Task: estimate the r²SCAN result for D022-TiGa3 (I4/mmm).
Answer: ħω_p,a 5.0 eV and Drude plasma energy ħω_p in the c direction 4.5 eV

Q: What does r²SCAN and r²SCAN+rVV10 give for BaAl2As2 (P21/c)?
A: The frequency of the highest polar LO mode is 384 cm-1.